Formula; Symmetry; System; observed; Functional; Remark; Electron work function [eV]
U2Ni2In; P4/mbm; (100) surface, 7.4 Å film; -; BEEF-vdW; doubtful; 3.37
LaIrZn; P-6m2; (11-20) surface, 4.3 Å film; -; r2SCAN meta-GGA; -; 2.97
ZrNbMn2; P4/mmm; (110) surface, 8.7 Å film; -; DFT-LDA; -; 4.00
ScCuB (100) surface; Cmcm, orthorhombic; 6.8-Å-thick slab; -; GGA-PBEsol; -; 4.01
Ti3Te4 (110) surface; C2/m, monoclinic; 10.7-Å-thick slab; -; GGA-PBEsol; -; 4.43
V8Au (110) surface; I4/mmm, tetragonal; 18.8-Å-thick slab; -; rev-vdW-DF2; -; 4.75
delta-chromium (111) surface; -; 6.8-Å-thick slab; Cr (Im-3m): work function 4.6 eV (clean surface); r2SCAN meta-GGA; -; 4.06
Ti2TaCo3 (101) surface; P4/mmm, tetragonal; 8.2-Å-thick slab; -; r²SCAN+rVV10; -; 3.86